r2SCAN gives Mg$_{17}$HgSi$_{9}$ (R3) a formation energy per atom of -0.17 eV per atom.
Boltzmann equation in PET-MAD, on a structure that the potential relaxed and DFT didn't predicts that Rb$_{3}$CuSiTe$_{4}$ (Cm) (temperature: 300) has a wave-like tunneling fraction of κ$_{L}$ at room temperature from the Boltzmann transport equation with a machine learning potential of 22.93 %, a proportion of heat-carrying phonon scattering due to 4-phonon interactions at room temperature (Peierls-Boltzmann equation, machine-learning force field) of 14.9 %, a Λ at κ$_{cum}$/κ$_{L}$ = 0.5 (MLP-based phonon BTE, 300 K) of 9.2 nm, an a-axis lattice thermal conductivity at room temperature (BTE, machine-learned potential) of 0.34 W/(m K), a lattice thermal conductivity along the b axis at room temperature from the Boltzmann transport equation with a machine-learning potential of 0.27 W/(m K) and a phonon thermal conductivity along the c axis at room temperature from the BTE with an ML potential of 0.43 W/(m K).
HSE06 predicts that LiVMo$_{2}$Se$_{6}$ (P6$_{3}$/mcm) has a calculated E$_{g}$ of 1.37 eV.
r2SCAN gives WP (I4$_{1}$md) a G of 129 GPa and a Young's modulus of elasticity of 332 GPa.